Relaxed structures from a DFT study of an In dangling bond (backed by two P and one O) near the interface of Al2O3 on In-terminated InP(001)

They can include metastable forms and reference structures, such as a clean host or a free molecule. Learned potentials proposed many of the starting structures, and made any amorphous part.

A reaction's end (Al58H3In56O99P48, net moment 1 μB), relaxed in r2SCAN:
264
Lattice="11.8136 0 0 0 11.8136 0 0.3338 0.4991 31.6408" pbc="T T T"
In 6.46 5.715 0.002
In 0.507 0.128 0.079
In 8.987 3.052 0.149
O 7.899 10.852 0.111
In 2.762 3.309 0.22
In 11.504 6.298 0.167
In 6.068 0.04 0.427
In 8.93 9.232 0.916
In 2.94 9.082 1.009
P 4.521 4.758 1.532
P 7.412 1.781 1.694
P 10.289 4.647 1.689
P 1.548 1.717 1.815
P 1.357 7.403 1.839
P 7.315 7.489 1.756
P 10.65 10.784 1.858
P 4.554 10.64 2.034
In 5.896 3.282 3.131
In 8.968 0.313 3.195
In 11.826 3.2 3.179
In 3.069 6.069 3.209
In 8.849 6.096 3.243
In 0.052 9.11 3.307
In 2.978 0.335 3.38
In 5.981 8.991 3.362
P 4.547 1.784 4.729
P 10.373 1.778 4.736
P 1.553 4.619 4.673
P 7.383 4.644 4.723
P 10.364 7.583 4.699
P 7.511 10.571 4.668
P 4.425 7.582 4.768
P 1.558 10.561 4.778
In 0.082 6.127 6.145
In 6.01 0.229 6.152
In 11.849 0.252 6.179
In 3.012 3.188 6.207
In 8.888 3.211 6.212
In 5.951 6.129 6.217
In 8.934 9.091 6.189
In 3.01 9.101 6.257
P 10.408 4.677 7.647
P 1.535 1.703 7.664
P 7.445 1.701 7.674
P 4.479 4.657 7.687
P 1.516 7.605 7.67
P 7.439 7.628 7.66
P 4.522 10.591 7.66
P 10.397 10.572 7.663
In 3.022 0.233 9.138
In 8.928 0.233 9.147
In 5.969 3.182 9.145
In 11.868 3.186 9.132
In 3.003 6.138 9.139
In 8.943 6.16 9.121
In 5.969 9.102 9.147
In 11.858 9.088 9.142
P 4.491 1.714 10.618
P 10.409 1.706 10.622
P 1.514 4.682 10.609
P 7.475 4.67 10.586
P 4.498 7.594 10.603
P 10.404 7.609 10.635
P 1.524 10.572 10.601
P 7.45 10.572 10.614
In 2.973 9.047 12.037
In 11.871 0.22 12.117
In 6.001 0.262 12.086
In 2.999 3.21 12.055
In 8.949 3.215 12.081
In 6.016 6.144 12.076
In 11.873 6.13 12.134
In 8.91 9.085 12.089
P 4.477 10.529 13.437
P 1.507 1.783 13.55
P 4.533 4.644 13.522
P 7.488 1.756 13.561
P 10.395 4.66 13.632
P 1.52 7.633 13.61
P 7.479 7.592 13.593
P 10.373 10.544 13.577
In 6.006 9.176 14.948
In 3.026 12.038 14.852
In 8.94 0.259 15.047
In 5.953 3.164 15.05
In 3.089 6.143 14.962
In 11.802 3.146 15.138
In 8.981 6.169 15.149
In 11.725 8.992 15.115
P 1.379 10.752 16.325
P 4.701 1.37 16.397
P 4.583 7.629 16.45
P 1.749 4.553 16.458
P 7.317 10.733 16.467
P 7.421 4.625 16.617
P 10.47 1.572 16.683
P 10.531 7.424 16.761
In 2.951 9.209 17.451
In 3.094 2.738 17.633
In 8.86 9.096 17.556
In 6.292 6.471 17.935
In 8.677 2.816 17.95
In 0.386 0.32 18.263
O 1.515 7.93 18.353
In 1.352 5.92 18.482
In 6.032 12.074 18.466
H 9.783 5.307 18.646
O 7.314 8.094 18.622
O 1.488 2.013 18.81
O 9.837 4.448 19.094
O 7.758 1.371 19.172
O 4.38 3.307 19.164
O 2.526 10.186 19.325
H 10.78 4.366 19.396
O 8.563 10.247 19.388
O 3.2 5.937 19.71
O 4.256 0.662 19.767
Al 1.212 8.908 19.774
O 5.535 10.185 19.808
O 5.928 5.881 19.949
Al 7.086 9.287 19.918
O 0.597 4.56 19.95
Al 4.523 4.805 20.004
O 11.321 9.32 19.965
O 11.515 11.766 20.186
Al 1.083 2.861 20.286
Al 10.044 10.66 20.344
Al 3.881 10.823 20.318
Al 4.339 2.21 20.751
O 11.86 7.036 20.773
Al 7.912 1.411 20.977
O 11.33 2.473 21.005
O 6.2 2.178 21.129
O 2.296 8.365 21.102
Al 3.009 6.812 21.227
O 2.55 2.924 21.25
O 9.474 0.459 21.37
O 7.106 8.235 21.396
Al 0.39 5.517 21.45
Al 6.141 6.72 21.54
Al 10.926 8.361 21.537
O 4.693 4.019 21.59
O 8.476 3.069 21.69
O 9.528 9.582 21.661
Al 11.305 0.802 21.849
O 3.143 10.662 22.011
Al 6.643 3.669 22.132
O 7.237 11.942 22.147
Al 10.191 3.258 22.162
O 2.065 5.613 22.171
O 4.483 6.875 22.152
O 4.219 1.193 22.363
O 10.848 4.893 22.404
O 6.861 5.437 22.543
O 1.189 0.913 22.564
Al 3.02 4.046 22.624
O 9.807 7.395 22.636
Al 2.126 9.274 22.64
Al 8.412 8.578 22.695
O 0.31 9.119 22.673
Al 5.893 1.059 22.827
Al 8.889 11.506 23.03
Al 2.807 12.14 23.01
O 10.783 11.487 23.278
O 10.918 2.289 23.453
O 6.431 2.673 23.582
Al 10.17 6.031 23.663
O 1.551 3.71 23.784
O 2.826 8.085 23.792
O 4.099 4.718 23.9
O 8.47 9.982 23.888
Al 0.982 2.027 23.986
Al 3.756 6.537 24.021
O 7.558 7.695 24.03
Al 11.733 10.241 24.01
O 8.738 1.122 24.16
Al 7.143 6.013 24.254
O 1.752 10.335 24.267
O 8.859 5.18 24.444
O 6.068 0.427 24.594
O 2.731 1.223 24.561
O 11.659 6.35 24.596
Al 7.24 1.736 24.822
Al 1.114 5.09 24.889
O 5.27 6.844 24.861
Al 10.217 1.613 25.104
Al 8.118 8.942 25.307
Al 2.352 8.961 25.267
O 12.005 1.41 25.429
Al 4.989 4.491 25.402
O 6.718 4.746 25.422
O 2.551 5.941 25.399
O 10.946 9.549 25.422
O 6.31 9.555 25.591
O 9.397 7.572 25.759
Al 8.451 4.12 25.903
Al 11.315 7.755 25.887
O 10.145 3.304 25.979
Al 3.642 1.358 26.08
O 4.576 2.913 26.144
Al 5.365 8.155 26.066
Al 6.029 11.227 26.06
O 7.75 2.495 26.267
O 1.196 8.297 26.394
O 3.684 8.726 26.374
O 9.672 0.449 26.488
O 0.99 4.258 26.465
O 4.513 11.773 26.753
O 8.542 9.707 26.91
Al 10.217 10.506 26.897
Al 0.708 0.954 27.012
O 4.46 5.287 27.006
Al 2.579 5.058 27.16
O 11.056 6.513 27.202
Al 9.29 6.63 27.247
O 6.53 7.434 27.244
O 12.022 11.152 27.244
O 2.348 1.414 27.324
Al 11.356 3.569 27.251
O 8.607 5.034 27.444
O 6.889 12.072 27.404
Al 8.377 1.273 27.6
Al 2.557 8.059 27.76
Al 4.782 3.609 27.909
O 11.493 1.974 28.052
O 1.889 6.398 28.119
Al 5.526 6.301 28.265
Al 7.621 8.843 28.267
O 3.041 3.765 28.38
O 10.773 9.41 28.423
O 4.122 7.511 28.54
Al 5.351 12.123 28.542
O 4.856 2.036 28.632
O 6.128 4.601 28.646
Al 12.047 6.111 28.567
O 6.044 9.668 28.615
O 8.81 7.46 28.668
O 8.541 2.661 28.771
O 11.632 4.409 28.829
Al 0.376 10.345 28.78
Al 7.86 4.24 28.916
O 1.967 9.497 28.861
Al 3.038 1.89 28.956
O 9.19 12.104 29.032
O 3.655 11.916 29.347
Al 10.634 1.206 29.432
Al 5.14 8.532 29.568
Al 9.983 8.387 29.686
O 11.439 7.097 29.809
O 8.438 9.527 29.774
O 6.104 7.079 29.919
O 11.772 11.693 29.903
Al 2.99 10.475 29.98
Al 8.029 11.197 30.004
O 6.426 12.002 30.019
O 1.713 2.133 30.15
Al 0.548 3.48 30.184
O 8.114 4.833 30.611
O 10.895 2.468 30.735
O 4.143 9.345 30.716
H 4.271 2.984 30.861
O 1.274 4.735 31.186
O 10.371 8.451 31.432
O 2.091 10.816 31.441

A reaction's end (Al58H3In56O99P48, net moment 1 μB), relaxed in r2SCAN:
264
Lattice="11.8136 0 0 0 11.8136 0 0.3338 0.4991 31.6408" pbc="T T T"
In 6.462 5.713 0.006
In 0.509 0.143 0.07
In 8.993 3.05 0.146
O 7.888 10.856 0.103
In 2.762 3.306 0.218
In 11.509 6.297 0.166
In 6.062 0.05 0.415
In 8.922 9.235 0.896
In 2.938 9.095 1.004
P 4.515 4.763 1.541
P 7.408 1.786 1.696
P 10.285 4.652 1.693
P 1.539 1.725 1.822
P 1.354 7.417 1.841
P 7.311 7.496 1.761
P 10.64 10.789 1.851
P 4.55 10.654 2.035
In 5.89 3.286 3.136
In 8.96 0.315 3.194
In 11.816 3.208 3.185
In 3.06 6.079 3.213
In 8.843 6.102 3.246
In 0.04 9.12 3.307
In 2.97 0.34 3.384
In 5.973 9.001 3.363
P 4.533 1.794 4.739
P 10.357 1.787 4.743
P 1.537 4.634 4.684
P 7.372 4.653 4.733
P 10.353 7.593 4.708
P 7.496 10.584 4.679
P 4.413 7.596 4.776
P 1.543 10.57 4.788
In 5.991 0.239 6.166
In 11.833 0.264 6.187
In 2.994 3.199 6.214
In 8.87 3.215 6.224
In 0.064 6.138 6.162
In 5.935 6.139 6.223
In 8.917 9.098 6.195
In 2.993 9.109 6.268
P 1.515 1.718 7.679
P 7.421 1.713 7.698
P 4.457 4.672 7.697
P 10.382 4.69 7.667
P 1.499 7.616 7.693
P 7.417 7.642 7.673
P 4.498 10.603 7.679
P 10.376 10.585 7.671
In 11.846 3.201 9.146
In 8.908 6.168 9.141
In 2.995 0.245 9.157
In 8.904 0.233 9.162
In 5.935 3.196 9.163
In 2.988 6.148 9.162
In 5.945 9.111 9.164
In 11.838 9.111 9.154
P 4.458 1.728 10.643
P 10.386 1.712 10.63
P 1.498 4.687 10.63
P 7.417 4.701 10.615
P 4.473 7.613 10.634
P 10.373 7.632 10.64
P 1.492 10.593 10.63
P 7.423 10.578 10.642
In 5.969 0.274 12.107
In 2.961 3.203 12.099
In 8.899 3.214 12.061
In 5.959 6.16 12.139
In 11.865 6.174 12.124
In 2.949 9.072 12.064
In 8.877 9.081 12.115
In 11.844 0.247 12.15
P 4.442 10.559 13.472
P 1.469 1.789 13.608
P 7.449 1.782 13.571
P 4.454 4.661 13.575
P 10.381 4.66 13.57
P 1.503 7.649 13.631
P 7.46 7.598 13.646
P 10.32 10.57 13.591
In 3.011 0.249 14.923
In 5.948 9.182 14.977
In 8.897 0.293 15.065
In 5.9 3.175 15.064
In 2.96 6.091 15.063
In 11.735 9.063 15.093
In 11.821 3.217 15.231
In 8.934 6.082 15.176
H 10.307 4.502 15.95
P 4.583 7.566 16.43
P 1.414 10.706 16.378
P 4.602 1.494 16.463
P 7.228 10.806 16.468
P 7.355 4.615 16.638
P 1.52 4.729 16.644
P 10.442 1.561 16.675
P 10.427 7.526 16.698
In 2.862 8.98 17.46
In 8.766 9.171 17.542
In 3.019 2.975 17.671
In 8.834 3.017 17.997
In 6.271 6.467 18.003
In 0.392 0.367 18.231
O 1.374 7.809 18.372
In 6.022 0.389 18.472
In 11.917 6.072 18.465
O 7.262 8.139 18.612
O 1.508 2.017 18.811
O 10.105 4.53 18.806
O 7.799 1.477 19.119
O 4.436 3.283 19.168
O 2.602 10.058 19.3
O 8.584 10.264 19.381
H 10.651 4.08 19.468
O 4.257 0.65 19.746
O 3.473 5.997 19.657
Al 1.231 8.872 19.749
O 5.585 10.239 19.814
Al 7.099 9.314 19.94
O 0.76 4.593 19.969
Al 4.636 4.787 20.004
O 6.128 5.774 19.994
O 11.351 9.314 19.988
O 11.542 11.764 20.142
Al 1.13 2.903 20.276
Al 10.075 10.659 20.337
Al 3.908 10.798 20.289
O 11.672 6.936 20.656
Al 4.351 2.192 20.75
Al 7.954 1.423 20.936
O 11.365 2.484 20.978
O 6.229 2.144 21.11
Al 3.102 6.782 21.127
O 2.222 8.267 21.104
O 9.51 0.462 21.331
O 2.599 2.898 21.26
Al 0.455 5.51 21.429
O 7.127 8.238 21.396
Al 10.901 8.334 21.516
O 4.753 3.992 21.598
Al 6.195 6.702 21.55
O 9.523 9.573 21.642
O 8.518 3.078 21.652
Al 11.34 0.807 21.814
O 3.124 10.618 21.963
Al 10.233 3.265 22.147
Al 6.659 3.664 22.112
O 2.127 5.641 22.145
O 7.287 11.93 22.113
O 4.535 6.906 22.15
O 4.256 1.124 22.341
O 10.91 4.888 22.414
O 1.214 0.905 22.54
Al 3.055 4.056 22.605
O 6.897 5.423 22.569
O 9.805 7.387 22.647
Al 2.119 9.224 22.612
Al 8.418 8.575 22.701
O 0.298 9.044 22.677
Al 5.935 1.037 22.796
Al 8.92 11.498 23.002
Al 2.821 12.101 22.989
O 10.812 11.462 23.223
O 10.948 2.279 23.431
O 6.475 2.652 23.552
Al 10.205 6.019 23.654
O 1.577 3.716 23.764
O 2.852 8.092 23.79
O 4.125 4.731 23.879
O 8.493 9.982 23.884
Al 1.017 2.024 23.961
Al 3.782 6.548 23.968
O 7.557 7.698 24.038
Al 11.738 10.214 23.981
O 8.779 1.111 24.14
O 1.755 10.327 24.228
Al 7.189 6.003 24.259
O 2.755 1.219 24.533
O 8.895 5.18 24.451
O 6.113 0.413 24.572
O 11.683 6.356 24.595
Al 7.278 1.727 24.795
Al 1.141 5.09 24.876
O 5.269 6.817 24.881
Al 10.245 1.619 25.091
Al 8.131 8.947 25.307
Al 2.371 8.97 25.252
O 12.031 1.411 25.409
Al 4.998 4.564 25.401
O 6.742 4.75 25.431
O 2.579 5.935 25.391
O 10.96 9.555 25.414
O 6.322 9.556 25.593
O 9.409 7.581 25.761
Al 8.47 4.117 25.903
Al 11.332 7.759 25.878
O 10.166 3.303 25.971
Al 6.046 11.235 26.048
Al 3.659 1.391 26.055
O 4.575 2.961 26.13
Al 5.375 8.152 26.062
O 7.774 2.486 26.247
O 1.214 8.309 26.384
O 3.699 8.743 26.37
O 9.694 0.455 26.481
O 1.005 4.266 26.456
O 4.533 11.806 26.731
O 8.557 9.716 26.909
Al 10.235 10.511 26.887
Al 0.726 0.962 26.996
O 4.473 5.317 27.026
Al 2.592 5.074 27.149
Al 11.374 3.578 27.242
O 11.071 6.525 27.199
Al 9.306 6.635 27.244
O 12.04 11.161 27.239
O 2.364 1.434 27.303
O 6.541 7.447 27.253
O 8.631 5.035 27.444
O 6.904 12.074 27.4
Al 8.392 1.276 27.587
Al 2.573 8.075 27.752
Al 4.793 3.631 27.896
O 11.513 1.982 28.044
O 1.904 6.413 28.113
Al 5.535 6.317 28.275
Al 7.638 8.849 28.264
O 3.05 3.781 28.377
O 10.79 9.416 28.42
O 4.134 7.537 28.546
Al 5.362 12.148 28.525
O 4.867 2.057 28.619
O 6.143 4.614 28.648
Al 12.064 6.122 28.561
O 6.071 9.681 28.633
O 8.825 7.465 28.668
O 8.554 2.666 28.761
O 11.647 4.42 28.822
Al 0.39 10.356 28.774
Al 3.048 1.909 28.936
Al 7.872 4.246 28.912
O 1.981 9.511 28.859
O 9.198 12.11 29.027
O 3.665 11.933 29.329
Al 10.642 1.214 29.418
Al 5.154 8.549 29.575
Al 9.999 8.393 29.682
O 11.457 7.105 29.809
O 8.46 9.534 29.775
O 6.106 7.088 29.932
O 11.78 11.704 29.898
Al 3.004 10.494 29.973
Al 8.027 11.204 29.99
O 6.429 12.024 30.009
O 1.73 2.147 30.147
Al 0.558 3.489 30.175
O 8.121 4.834 30.613
O 10.904 2.475 30.728
O 4.155 9.368 30.72
H 4.291 2.981 30.881
O 1.275 4.739 31.191
O 10.373 8.444 31.434
O 2.102 10.838 31.434

A reaction's end (Al58H3In56O99P48, net moment 1 μB), relaxed in HSE06:
264
Lattice="11.8136 0 0 0 11.8136 0 0.3338 0.4991 31.6408" pbc="T T T"
In 6.442 5.721 0.018
In 0.518 0.13 0.088
O 7.879 10.822 0.111
In 8.985 3.067 0.161
In 2.756 3.323 0.244
In 11.489 6.321 0.182
In 6.077 0.03 0.438
In 8.926 9.228 0.919
In 2.939 9.095 0.992
P 4.52 4.756 1.558
P 7.416 1.778 1.701
P 10.289 4.658 1.699
P 1.541 1.72 1.824
P 1.358 7.426 1.844
P 7.315 7.488 1.774
P 10.64 10.782 1.865
P 4.548 10.643 2.041
In 5.898 3.275 3.142
In 8.965 0.315 3.206
In 11.82 3.205 3.186
In 3.059 6.081 3.216
In 8.845 6.097 3.257
In 0.045 9.119 3.319
In 2.973 0.337 3.385
In 5.974 8.995 3.366
P 4.532 1.792 4.734
P 10.363 1.788 4.741
P 1.538 4.634 4.677
P 7.372 4.65 4.731
P 10.354 7.594 4.706
P 7.495 10.581 4.674
P 4.414 7.593 4.772
P 1.545 10.574 4.786
In 5.991 0.238 6.157
In 11.835 0.265 6.186
In 2.996 3.202 6.207
In 8.874 3.216 6.218
In 0.064 6.137 6.153
In 5.935 6.137 6.219
In 8.918 9.1 6.191
In 2.996 9.109 6.26
P 1.515 1.723 7.665
P 7.422 1.713 7.676
P 4.456 4.674 7.688
P 10.382 4.693 7.651
P 1.498 7.617 7.673
P 7.418 7.641 7.659
P 4.5 10.604 7.662
P 10.376 10.586 7.662
In 2.996 0.247 9.135
In 8.904 0.242 9.144
In 5.943 3.197 9.143
In 11.842 3.203 9.13
In 2.98 6.152 9.146
In 8.91 6.171 9.126
In 5.946 9.113 9.144
In 11.839 9.106 9.137
P 4.458 1.735 10.611
P 10.379 1.722 10.611
P 1.48 4.7 10.609
P 7.434 4.69 10.592
P 4.47 7.618 10.605
P 10.374 7.633 10.624
P 1.495 10.592 10.599
P 7.422 10.584 10.614
In 2.946 9.074 12.037
In 11.839 0.242 12.109
In 5.965 0.279 12.072
In 2.955 3.216 12.053
In 8.914 3.225 12.063
In 5.967 6.16 12.087
In 11.837 6.161 12.123
In 8.885 9.101 12.088
P 4.437 10.568 13.439
P 7.445 1.776 13.543
P 4.449 4.676 13.52
P 1.472 1.787 13.553
P 10.372 4.663 13.602
P 7.461 7.604 13.593
P 1.488 7.656 13.598
P 10.332 10.576 13.579
In 3.002 0.263 14.883
In 5.972 9.2 14.916
In 8.901 0.297 15.039
In 5.872 3.173 14.998
In 2.967 6.115 15.004
In 11.841 3.233 15.133
In 8.932 6.116 15.122
In 11.724 9.043 15.091
P 1.367 10.76 16.345
P 4.617 1.471 16.428
P 4.549 7.634 16.373
P 7.266 10.764 16.448
P 10.406 1.679 16.646
P 7.318 4.646 16.562
P 1.56 4.702 16.581
P 10.467 7.448 16.718
In 2.901 9.129 17.422
In 8.787 9.11 17.512
In 3.033 2.933 17.626
In 8.553 2.848 17.899
In 6.186 6.501 17.927
In 0.322 0.435 18.174
In 0.399 6.154 18.428
O 1.481 7.918 18.369
In 5.999 12.095 18.435
O 7.277 8.085 18.596
O 1.511 2.02 18.778
O 7.72 1.377 19.149
O 4.404 3.278 19.168
O 2.655 10.117 19.309
O 8.61 10.2 19.353
O 8.979 4.308 19.5
H 8.34 5.029 19.469
O 3.413 5.992 19.659
O 4.307 0.633 19.778
Al 1.298 8.958 19.754
O 5.606 10.192 19.829
O 0.685 4.575 19.913
Al 7.125 9.267 19.915
Al 4.59 4.793 19.977
O 6.093 5.775 19.955
O 11.413 9.32 20.016
O 11.52 11.757 20.082
Al 1.124 2.903 20.237
Al 10.082 10.619 20.32
Al 3.954 10.793 20.327
H 8.814 3.82 20.417
O 11.704 6.929 20.645
Al 4.339 2.183 20.736
Al 7.948 1.406 20.958
O 11.436 2.424 21.031
O 6.24 2.22 21.146
Al 3.068 6.778 21.137
O 2.252 8.297 21.107
O 2.58 2.89 21.247
O 9.51 0.408 21.327
Al 0.42 5.48 21.388
O 7.142 8.199 21.38
Al 6.169 6.698 21.529
Al 10.946 8.316 21.514
O 8.654 3.032 21.591
O 4.686 4.02 21.59
O 9.543 9.514 21.61
Al 11.379 0.735 21.772
O 3.167 10.617 21.999
O 2.089 5.616 22.123
O 4.516 6.886 22.137
O 7.286 11.961 22.138
Al 10.331 3.212 22.185
Al 6.42 3.702 22.196
O 4.267 1.147 22.354
O 10.921 4.865 22.422
O 1.226 0.862 22.567
Al 3.005 4.05 22.607
O 6.862 5.414 22.559
O 9.832 7.358 22.642
Al 2.138 9.225 22.631
Al 8.445 8.545 22.683
O 0.321 9.026 22.694
Al 5.936 1.038 22.833
Al 8.942 11.498 23.005
Al 2.842 12.102 23.007
O 10.832 11.434 23.197
O 10.978 2.283 23.506
O 6.476 2.648 23.588
Al 10.215 6.001 23.664
O 1.582 3.693 23.781
O 2.863 8.071 23.79
O 4.131 4.715 23.867
O 8.509 9.965 23.854
Al 1.014 1.994 23.98
Al 3.789 6.534 23.97
O 7.57 7.688 24.025
Al 11.753 10.199 23.986
O 8.809 1.103 24.15
O 1.768 10.302 24.239
Al 7.192 5.999 24.26
O 8.888 5.176 24.452
O 6.135 0.407 24.592
O 2.767 1.205 24.552
O 11.683 6.334 24.615
Al 7.308 1.71 24.808
Al 1.143 5.074 24.885
O 5.275 6.811 24.877
Al 10.256 1.631 25.136
Al 2.375 8.941 25.253
Al 8.144 8.947 25.292
O 12.041 1.397 25.442
Al 4.985 4.577 25.416
O 6.734 4.746 25.423
O 2.591 5.912 25.383
O 10.971 9.554 25.422
O 6.33 9.554 25.592
O 9.414 7.577 25.759
Al 8.47 4.122 25.917
Al 11.333 7.752 25.886
O 10.171 3.316 26.002
Al 3.662 1.397 26.079
O 4.563 2.975 26.143
Al 5.381 8.149 26.062
Al 6.058 11.231 26.075
O 7.793 2.486 26.245
O 1.219 8.295 26.384
O 3.703 8.731 26.366
O 9.696 0.46 26.507
O 1.009 4.269 26.469
O 4.55 11.819 26.746
O 8.565 9.718 26.891
Al 10.245 10.512 26.895
Al 0.731 0.964 27.029
O 4.467 5.328 27.035
Al 2.589 5.074 27.161
O 11.067 6.534 27.216
Al 9.303 6.643 27.248
O 2.369 1.432 27.324
Al 11.385 3.583 27.264
O 6.536 7.448 27.256
O 12.037 11.165 27.26
O 8.614 5.051 27.449
O 6.914 12.083 27.418
Al 8.397 1.291 27.611
Al 2.574 8.078 27.757
Al 4.785 3.642 27.908
O 11.515 1.988 28.063
O 1.902 6.418 28.116
Al 5.53 6.328 28.285
Al 7.641 8.862 28.253
O 3.048 3.787 28.383
O 10.793 9.424 28.427
Al 5.369 12.168 28.543
O 4.866 2.071 28.631
Al 12.064 6.131 28.576
O 4.132 7.545 28.55
O 6.073 9.682 28.623
O 6.131 4.628 28.654
O 8.821 7.477 28.665
O 8.525 2.686 28.76
O 11.659 4.427 28.835
Al 0.389 10.36 28.792
Al 7.857 4.262 28.924
O 1.983 9.522 28.857
Al 3.049 1.92 28.956
O 9.197 12.142 29.059
O 3.676 11.942 29.338
Al 10.655 1.22 29.442
Al 5.158 8.557 29.57
Al 9.991 8.404 29.681
O 8.462 9.551 29.749
O 11.459 7.111 29.824
O 6.094 7.093 29.943
O 11.779 11.704 29.918
Al 3.011 10.502 29.968
Al 8.027 11.212 29.997
O 6.431 12.031 30.028
O 1.715 2.139 30.147
Al 0.559 3.489 30.194
O 8.099 4.836 30.631
O 10.889 2.494 30.735
O 4.158 9.374 30.713
H 4.249 3.018 30.86
O 1.279 4.73 31.209
O 10.356 8.452 31.43
O 2.11 10.838 31.428
